DFT results

aminated monoclinic HfO2(001), with 3.8 bridging NH2 and 3.8 bridging OH per nm², then modified (added HCl: 1.9 per nm²), recoil ejection of Cl from the surface, kick along the outward normal to the Cl atom, which has 2 Cl-Hf bonds to the surface and lies 0.96 Å below the highest atom, 1.06 nm² cell at 0 K
functional: r²SCAN
remark: not checked against measurements
frozen-atom removal energy (to take neutral Cl far away with every atom frozen): 5.52 eV